Computed values

Compound  Symmetry  System  Theory  Remark  Result  experiment
beta-Ga2O3  C2/m  F on O's site next to Li on Ga's site, in its lowest form at each charge  r²SCAN  not checked against measurements  transition level above valence band (+1/0) 0.32 eV; pressure coefficient of the transition level's height above the valence band (+1/0) -8 meV/GPa; pressure coefficient of the transition level's depth below the conduction band (+1/0) 53 meV/GPa  -
bixbyite In₂O₃  Ia3̄  oxygen self-interstitial (Oᵢ), net spin 1 μB at charge -1 and 0 μB at charge -2  HSE06  one charge is never the lowest (negative U)  transition level above valence band (-1/-2) 2.03 eV; transition level below conduction band (-1/-2) 0.57 eV  -
monoclinic HfO2  P21/c  interstitial Co, net spin 0 μB at charge -1 and 1 μB at charge -2  DD-r2SCAN  one charge is never the lowest (negative U)  transition level above valence band (-1/-2) 6.01 eV; transition level below conduction band (-1/-2) 0.57 eV  -
ordered Hf₀.₅Zr₀.₅O₂  Pc  oxygen vacancy (V_O), an ordered alloy, in its lowest form at each charge  DD-r2SCAN  its two charges lie on unlike sites or axes; not checked against measurements  transition level above valence band (+1/0) 4.29 eV; pressure coefficient of the transition level's height above the valence band (+1/0) -5 meV/GPa; pressure coefficient of the transition level's depth below the conduction band (+1/0) 19 meV/GPa  -
Ti on W's site in free-standing monolayer 2H-WS2  -  -  dielectric-dependent range-separated hybrid r2SCAN  depends on the cell's size; such values missed their lab check  transition level above valence band (+1/0) 0.22 eV; transition level below conduction band (+1/0) 2.70 eV; transition level relative to the vacuum level (+1/0) -6.21 eV  -
intralayer S_i in freestanding 1L-MoS₂ (2H, biaxial strain ε = +2%)  -  -  r2SCAN+rVV10  the same atoms are lower as another defect; such values missed their lab check  transition level above valence band (+2/+1) -0.48 eV; transition level below conduction band (+2/+1) 1.78 eV; transition level relative to the vacuum level (+2/+1) -6.50 eV; transition level above valence band (+1/0) 0.18 eV; transition level below conduction band (+1/0) 1.12 eV; transition level relative to the vacuum level (+1/0) -5.84 eV  -
Al₃N₄Y  Cm  titanium dopant on an yttrium site (Ti_Y), an ordered alloy  r2SCAN with HSE06 band edges + a polaron self-interaction correction  less sure for a partly filled d or f shell; the host's gap may be too narrow; this method missed its lab check  transition level above valence band (+1/0) 2.96 eV; transition level below conduction band (+1/0) 0.75 eV  -
alpha-Al2O3  R-3c  vacancy of O, net spin 0 μB at charge +2 and 1 μB at charge +1  HISS  this method missed its lab check  transition level above valence band (+2/+1) 4.19 eV; transition level below conduction band (+2/+1) 5.26 eV  -
cubic diamond (C)  -  nitrogen-hydrogen pair (N_C–Hᵢ), in its lowest form at each charge  HSE06  -  transition level above valence band (+1/0) 0.82 eV; pressure coefficient of the transition level's height above the valence band (+1/0) 1 meV/GPa; pressure coefficient of the transition level's depth below the conduction band (+1/0) 5 meV/GPa  -
ordered Ge₀.₂₅Si₀.₇₅  P4̄m2  fluorine in an interstitial position (Fᵢ), an ordered alloy  HSE06  a lower state may be missing; this method missed its lab check  transition level above valence band (+1/-1) 0.60 eV; transition level below conduction band (+1/-1) 0.32 eV  -
B-O₅Ta₂  C2/c  arsenic dopant on an oxygen site (As_O), on the 8f site with 2 Ta neighbours at a mean 1.92 Å  r2SCAN with HSE06 band edges  an unsure finite-size correction; the host's gap is unsure; this method missed its lab check  transition level above valence band (+5/+3) 2.81 eV; transition level below conduction band (+5/+3) 1.93 eV  -
Sr_i in a-SiCN:H ([H] = 39 at.%)  -  mean over cells' lowest sites  r²SCAN  not checked against measurements; the glass is a bond-switching model; a charge between them is left out, as it didn't stay on the guest  transition level above valence band (+2/0) 1.51 eV  -
Na_i in a-SiCN:H ([H] = 39 at.%)  -  mean over cells' lowest sites  HSE06 on r2SCAN geometries  not checked against measurements; the glass is a bond-switching model; charge or spin leaves the guest in some cells  transition level above valence band (+1/0) 3.50 eV  -
monoclinic ZrO2  P21/c  Ca on Zr's site, net spin 0 μB at charge 0 and 1 μB at charge -1  HSE06  one charge is never the lowest (negative U)  transition level above valence band (0/-1) 1.70 eV; transition level below conduction band (0/-1) 3.59 eV  -
2H-MoSe2  P63/mmc  interstitial N  HSE06  a lower state may be missing; this method missed its lab check  transition level above valence band (0/-1) 0.69 eV; transition level below conduction band (0/-1) 0.72 eV  -
γ-InSe  R3m  tantalum in an interstitial position (Taᵢ)  HSE06  a lower state may be missing; spin-orbit coupling matters here, and is left out; less sure for a partly filled d or f shell; this method missed its lab check  transition level above valence band (+2/-1) 1.00 eV; transition level below conduction band (+2/-1) 0.15 eV  -
ordered InAs₀.₂₅P₀.₇₅  P4̄3m  nitrogen in an interstitial position (Nᵢ), an ordered alloy  r2SCAN+rVV10 with HSE06 band edges  a lower state may be missing  transition level above valence band (+1/0) 0.36 eV; transition level below conduction band (+1/0) 0.78 eV  -
hafnon (HfO₄Si)  -  carbon in an interstitial position (Cᵢ)  DD-RSH-CAM  a lower state may be missing; this method missed its lab check  transition level above valence band (-1/-2) 5.91 eV; transition level below conduction band (-1/-2) 2.95 eV  -
Si  -  zinc-vacancy complex (Zn_Si–V_Si), net spin 1 μB at charge -1 and 2 μB at charge -2, in a metastable form at charge -2  HSE06  it has rearranged away from the named sites; the spin is unsure  transition level above valence band (-1/-2) 0.96 eV; transition level below conduction band (-1/-2) 0.17 eV  -
α-GeSe  Pnma  nickel in an interstitial position (Niᵢ)  HSE06  a lower state may be missing; less sure for a partly filled d or f shell; this method missed its lab check  transition level above valence band (+1/0) 0.77 eV; transition level below conduction band (+1/0) 0.59 eV  -
zincblende Ge₀.₅Si₀.₅  -  gold in an interstitial position (Auᵢ)  r2SCAN with HSE06 band edges  a lower state may be missing; spin-orbit coupling matters here, and is left out; less sure for a partly filled d or f shell  transition level above valence band (+1/0) 0.72 eV; transition level below conduction band (+1/0) 0.38 eV  -
sinoite (N₂OSi₂)  -  cobalt in an interstitial position (Coᵢ)  HSE06  a lower state may be missing; less sure for a partly filled d or f shell; a charge may not be stable; the carriers may be the host's own; the host's gap may be too narrow; this method missed its lab check  transition level above valence band (-2/-3) 6.51 eV; transition level below conduction band (-2/-3) 0.08 eV  -
GaN  -  calcium dopant on a gallium site (Ca_Ga)  DD-RSH-CAM  a lower state may be missing; this method missed its lab check  transition level above valence band (+1/0) 0.59 eV; transition level below conduction band (+1/0) 3.05 eV; transition level above valence band (0/-1) 0.86 eV; transition level below conduction band (0/-1) 2.77 eV  GaN (P63mc): defect level above the valence band 0.5 eV (for Ca, acceptor, -/0, Ga site, photoluminescence), defect level above the valence band 169 meV (for Ca, acceptor)
Nb-for-Hf substitution in a freestanding 1T-phase HfS₂ monolayer  -  -  rev-vdW-DF2  such values missed their lab check  transition level above valence band (-1/-2) 1.62 eV; transition level below conduction band (-1/-2) -0.39 eV; transition level relative to the vacuum level (-1/-2) -4.90 eV  -
an adatom of H on free-standing monolayer MoSi2N4  -  -  rev-vdW-DF2  such values missed their lab check  transition level above valence band (+1/-1) 0.92 eV; transition level below conduction band (+1/-1) 0.85 eV; transition level relative to the vacuum level (+1/-1) -4.66 eV  -
divacancy formed by removing one Mo atom and an adjacent Te atom from a freestanding 2H-MoTe₂ monolayer  -  -  r2SCAN+rVV10  such values missed their lab check  transition level above valence band (-1/-2) 1.35 eV; transition level below conduction band (-1/-2) -0.18 eV; transition level relative to the vacuum level (-1/-2) -3.72 eV  -
B₄C  Cm  molybdenum in an interstitial position (Moᵢ)  DD-RSH-CAM  a lower state may be missing; less sure for a partly filled d or f shell; a charge may not be stable; this method missed its lab check  transition level above valence band (-2/-3) 4.00 eV; transition level below conduction band (-2/-3) 0.02 eV  -
N occupying the oxygen site in amorphous 2:3:1 In-Ga-Zn oxide  -  at an O site originally bonded to Ga at 1.91 Å, Zn at 1.95 Å, Zn at 1.98 Å, In at 2.20 Å  HSE06  a learned potential made the glass; not checked against measurements, and a related check on crystals missed; one site in one model; includes a lasting rearrangement of the glass  transition level above valence band (+1/-1) 1.64 eV  -
one Mg atom incorporated in the a-SiC:H network with 42% H  -  mean over cells' lowest sites  DD-PBE0 on r2SCAN geometries  not checked against measurements; the glass is a bond-switching model  transition level above valence band (+2/0) 1.32 eV  -
h-BN  -  molybdenum in an interstitial position (Moᵢ)  HSE06  a lower state may be missing; less sure for a partly filled d or f shell; a charge may not be stable; the host's gap may be too narrow; this method missed its lab check  transition level above valence band (0/-2) 5.49 eV; transition level below conduction band (0/-2) 0.02 eV  -
ZnTe  F-43m  interstitial H  r2SCAN+rVV10 with HSE06 band edges  spin-orbit coupling matters here, and is left out  transition level above valence band (+1/-1) 1.04 eV; transition level below conduction band (+1/-1) 1.29 eV  -
rutile TiO2  P42/mnm  interstitial Ru  r2SCAN with HSE06 band edges  a lower state may be missing; less sure for a partly filled d or f shell; an unsure finite-size correction; the host's gap is unsure  transition level above valence band (+6/+5) 0.56 eV; transition level below conduction band (+6/+5) 2.82 eV; transition level above valence band (+5/+4) 1.36 eV; transition level below conduction band (+5/+4) 2.02 eV  -